{"formula": "ScBi", "sg": "Pm-3m", "xc": "r²SCAN", "D(E) averaged from about 0.2 eV below to about 0.2 eV above E_F [states/eV per atom]": 1.268}
{"formula": "Pd6AuCu", "sg": "P4/mmm", "case": "-1.2% uniaxial strain along [001]", "xc": "LDA", "remark": "doubtful", "D(E) averaged from about 0.2 eV below to about 0.2 eV above E_F [states/eV per atom]": 1.056}
{"formula": "Mn6CO2", "sg": "P-31m", "case": "at 10 GPa", "xc": "r²SCAN", "D(E) averaged from about 0.2 eV below to about 0.2 eV above E_F [states/eV per atom]": 0.445, "spin polarisation near the Fermi level [%]": -28.96, "maximum spin magnetic moment on a single atom [μB]": 3.144}
{"formula": "Cd4SnSTe4", "sg": "R-3m", "xc": "r2SCAN-L", "D(E) averaged from about 0.2 eV below to about 0.2 eV above E_F [states/eV per atom]": 0.139}
{"formula": "Mn2Ir", "sg": "Fd-3m", "xc": "LDA (VWN)", "D(E) averaged from about 0.2 eV below to about 0.2 eV above E_F [states/eV per atom]": 1.441, "spin polarisation near the Fermi level [%]": 38.45, "maximum spin magnetic moment on a single atom [μB]": 0.677}
{"formula": "TaCo4", "sg": "I4/m", "xc": "GGA-PBEsol", "remark": "doubtful: it relaxed to a cell whose proportions differ from the given one's by over 8%", "D(E) averaged from about 0.2 eV below to about 0.2 eV above E_F [states/eV per atom]": 1.342, "spin polarisation near the Fermi level [%]": -18.35, "maximum spin magnetic moment on a single atom [μB]": 0.895}
{"formula": "YCr2Si2", "sg": "I4/mmm", "case": "+2% biaxial strain in the (001) plane", "xc": "HSE", "D(E) averaged from about 0.2 eV below to about 0.2 eV above E_F [states/eV per atom]": 0.289, "maximum spin magnetic moment on a single atom [μB]": 3.351}
{"formula": "Cu2CrCl6", "sg": "R3", "case": "on the lattice of Cu2MoCl6", "xc": "rev-vdW-DF2", "D(E) averaged from about 0.2 eV below to about 0.2 eV above E_F [states/eV per atom]": 0.873, "spin polarisation near the Fermi level [%]": 90.63, "maximum spin magnetic moment on a single atom [μB]": 2.579}
{"formula": "C11b Cr2Al", "sg": "I4/mmm", "case": "+2% uniaxial strain along [100]", "xc": "LDA", "D(E) averaged from about 0.2 eV below to about 0.2 eV above E_F [states/eV per atom]": 0.877, "average band velocity magnitude at E_F [10⁵ m/s]": 2.662}
{"formula": "Sc4IrNi2Zn", "sg": "R-3m", "case": "-1.5% uniaxial strain along [1-100]", "xc": "GGA-PBEsol", "D(E) averaged from about 0.2 eV below to about 0.2 eV above E_F [states/eV per atom]": 0.619, "energy difference ΔE with respect to the unstrained lattice [meV atom⁻¹]": 1.683, "applied uniaxial stress (σ > 0 for tension) [GPa]": -2.171}
{"formula": "TaRhAu", "sg": "I4mm", "case": "-3.6% biaxial strain in the (001) plane", "xc": "LDA", "D(E) averaged from about 0.2 eV below to about 0.2 eV above E_F [states/eV per atom]": 0.664, "average band velocity magnitude at E_F [10⁵ m/s]": 3.622, "energy difference ΔE with respect to the unstrained lattice [meV atom⁻¹]": 53.17, "mean in-plane stress (negative in compression) [GPa]": -14.46}
{"formula": "Hf2TaSi2", "sg": "P4/mbm", "xc": "WC", "D(E) averaged from about 0.2 eV below to about 0.2 eV above E_F [states/eV per atom]": 0.378}
{"formula": "Hf2Ir3Ni3", "sg": "Pmmm", "case": "+1.5% biaxial strain in the (010) plane", "xc": "MS-PBEl", "D(E) averaged from about 0.2 eV below to about 0.2 eV above E_F [states/eV per atom]": 0.835}
{"formula": "Ag2Si3", "sg": "P-3m1", "xc": "HSE", "D(E) averaged from about 0.2 eV below to about 0.2 eV above E_F [states/eV per atom]": 0.224}
{"formula": "Fe6PtNi", "sg": "Fm-3m", "case": "+0.75% biaxial strain in the (110) plane", "xc": "GGA-PBEsol", "remark": "doubtful", "D(E) averaged from about 0.2 eV below to about 0.2 eV above E_F [states/eV per atom]": 1.117, "spin polarisation near the Fermi level [%]": -53.33}
{"formula": "TiMoNi2Al4", "sg": "Pmm2", "xc": "rev-vdW-DF2", "D(E) averaged from about 0.2 eV below to about 0.2 eV above E_F [states/eV per atom]": 0.639}
{"formula": "TiAl2", "sg": "P6422", "xc": "r2SCAN+SOC", "D(E) averaged from about 0.2 eV below to about 0.2 eV above E_F [states/eV per atom]": 1.139}
{"formula": "Sr2PtGe", "sg": "R3m", "xc": "TM", "remark": "doubtful: the cell isn't fully relaxed", "D(E) averaged from about 0.2 eV below to about 0.2 eV above E_F [states/eV per atom]": 0.737, "average band velocity magnitude at E_F [10⁵ m/s]": 3.163}
{"formula": "Cu3Al2Sn", "sg": "Amm2", "case": "on the lattice of Cu3In2Sn", "xc": "GGA-PBEsol", "D(E) averaged from about 0.2 eV below to about 0.2 eV above E_F [states/eV per atom]": 0.375}
{"formula": "Sc3S4", "sg": "C2/m", "case": "-1.5% biaxial strain in the (010) plane", "xc": "AM05", "D(E) averaged from about 0.2 eV below to about 0.2 eV above E_F [states/eV per atom]": 0.293}
{"formula": "Ti4IrNi3", "sg": "R-3m", "xc": "HSE03", "D(E) averaged from about 0.2 eV below to about 0.2 eV above E_F [states/eV per atom]": 0.914}
{"formula": "Ru2CoAl2", "sg": "I4/mmm", "xc": "optB86b-vdW", "D(E) averaged from about 0.2 eV below to about 0.2 eV above E_F [states/eV per atom]": 0.841, "spin polarisation near the Fermi level [%]": -27.31, "maximum spin magnetic moment on a single atom [μB]": 1.859}
{"formula": "Co5B2", "sg": "Cmmm", "xc": "r²SCAN", "remark": "doubtful: it relaxed to a cell whose proportions differ from the given one's by over 8%", "D(E) averaged from about 0.2 eV below to about 0.2 eV above E_F [states/eV per atom]": 0.701, "spin polarisation near the Fermi level [%]": -62.53, "maximum spin magnetic moment on a single atom [μB]": 2.139, "atomic orbital magnetic moment (most magnetic element) [μB]": 0.054}
{"formula": "gamma-MoC", "sg": "P-6m2", "case": "+2% uniaxial strain along [1-100]", "xc": "HSE", "D(E) averaged from about 0.2 eV below to about 0.2 eV above E_F [states/eV per atom]": 0.160, "average band velocity magnitude at E_F [10⁵ m/s]": 6.217}